## Nb₃Mn₂Co₇ in #12, Rh_Co (6-fold site), substituted fraction x = 1/21
r2SCAN results
density of states within about 0.4 eV of the Fermi level: 0.982 states/eV per atom
spin polarisation near the Fermi level: -16.83 %
net spin moment of the cell: 44.15 μB
largest spin moment on one atom: 3.148 μB